Within HSE, In$_{6}$P$_{5}$As (space group #25) is found to have a computed width of the largest electronic gap close to E$_{F}$ of 1.185 eV and a computed HOMO-LUMO gap of 1.185 eV.

The (100) surface of GaAl4Sb5 (space group I-4m2) (6.5 Å film) was studied in r²SCAN, where its E$_{vac}$ − E$_{CBM}$ equals 4.8 eV.

RbBS$_{3}$ (space group #14) was studied in HSE, where its ΔH$_{f}$ equals -0.8 eV per atom.

the (100) HgLi$_{2}$HF$_{6}$ surface (space group #12) (8.4 Å film) was studied in GGA-PBEsol, where its surface energy equals 0.2 J/m2.

A neutral In antisite on the Zn site (In$_\text{Zn}$) in intermetallic Au$_{2}$Zn$_{2}$In (space group #127) (30-atom cell, from the pure elements) was studied in PET-OMAD-S (machine-learned potential), where its formation energy equals 0.4 eV.

A neutral Zn-on-La antisite in La2MnZnN (space group P4/mmm) (30-atom cell, from the pure elements) was studied in PET-OMat-S (machine-learned potential), where its formation energy equals 2.2 eV.

A N atom occupying an O lattice site (N$_\text{O}$) (2-fold site) in GdSeO$_{3}$Cl (space group #62) (1 in 12) was studied in HSE, where its ΔE$_{sub}$ equals 4.8 eV.

the (110) intermetallic NbCo$_{4}$Al$_{5}$ surface (space group #123) (4.0 Å film) was studied in GGA-PBEsol, where its computed bandgap energy equals 0.0 eV.

The (11-20) surface of InNiO3 (space group R3c) (10.4 Å film) was studied in HSE, where its IP equals 7.0 eV.

Within HSE06+D3, a two-dimensional (2D) nanosheet of LaFAt$_{2}$ (space group #160) (4 layers) is found to have a computed bandgap energy of 3.1 eV.

Within HSE, a film, in (10-11) orientation, of intermetallic Mn$_{3}$Sn$_{2}$ (about 9 Å thick) (remark: not the ground state; doubtful: the result may owe much to the strain of another method's geometry) is found to have a N(E) within ~0.2 eV of E$_{F}$ of 0.382 states/eV per atom, a DOS spin polarization near E$_{F}$ of -20.52 % and a highest spin magnetic moment among all atomic sites of 3.664 Bohr magnetons.

Within GGA-PBEsol, a Zr atom occupying a Co lattice site (Zr$_\text{Co}$) in gamma′-Co$_{3}$Ta (1 in 24) is found to have a ΔE$_{sub}$ of 1.7 eV.

intermetallic Ag$_{3}$Cu$_{4}$ (space group #166) was studied in mBEEF (remark: doubtful: it includes the strain energy of another functional's geometry), where its ΔH$_{f}$ equals 0.1 eV per atom.

Within r2SCAN+D3(BJ), TiZr2TaSe8 (space group C2/m) is found to have a crystal density of 6.097 g/cc, an average nearest-neighbor distance of 2.597 Å, a lattice constant a of 13.88 Å, a b lattice parameter of 3.642 Å, a c-axis length of 12.66 Å and a β angle of the conventional unit cell of 117.4 °.

lanthanum chromium fluoride (LaCrF$_{6}$) (space group #225) was studied in HSE, where its net spin moment equals 0.4 Bohr magnetons per atom.

Within r2SCAN-L, In$_{2}$BP$_{2}$As (space group #8) is found to have a computed bandgap energy of 0.2 eV.

A (100)-oriented surface of hafnium tungsten silicide (Hf$_{2}$WSi$_{2}$) (space group #127) (13.2 Å film) was studied in r²SCAN, where its surface energy equals 2.7 J/m2.

Within HISS, the (110) Mg$_{2}$SeTe surface (space group #122) (8.8 Å film) is found to have a computed min. direct gap of 3.839 eV.

Within r²SCAN, Ba2Cd2SeS3O16 (space group P1) is found to have an excess enthalpy over a mechanical mixture of R-3 BaCdS$_{2}$O$_{8}$ and R-3 BaCdSe$_{2}$O$_{8}$ of 2.060 meV atom⁻¹.

Within GGA-PBEsol, a Ti atom occupying a Ge lattice site (Ti$_\text{Ge}$) in chalcopyrite-type ZnGeP$_{2}$ (1 in 8) is found to have a ΔE$_{sub}$ of -0.2 eV.

A neutral Pd-site vacancy (V$_\text{Pd}$) (next to 12 Pd) in intermetallic Pd$_{7}$Cu (space group #225) (32-atom cell, Pd-rich) was studied in TM (remark: doubtful: it includes the strain energy of another functional's geometry), where its formation energy equals 1.7 eV.

Within r²SCAN, a Rh atom occupying a Pt lattice site (Rh$_\text{Pt}$) (next to 3 Pt and 3 Te) in mitrofanovite Pt$_{3}$Te$_{4}$ (16.7% Rh) is found to have a lattice constant a of 4.004 Å, an avg. dopant–NN distance (6 neighbors) of 2.658 Å and a change in average atomic volume of -0.242 %.

Within r²SCAN, a (110)-oriented surface of vanadium rhodium antimonide (VRhSb) (space group #216) (6.4 Å film) is found to have a surface energy of 1.3 J/m2.

A C atom occupying a Se lattice site (C$_\text{Se}$) (site 1 of 4) in 4H(a)-TaSe$_{2}$ (1 in 32) was studied in r2SCAN+D3(BJ) (remark: doubtful: the cells may differ in a second way, such as a distortion that only some of them made, so their differences needn't come from the stated change), where its lattice constant a equals 3.449 Å, its c-axis length equals 25.62 Å and its change in average atomic volume equals -0.182 %.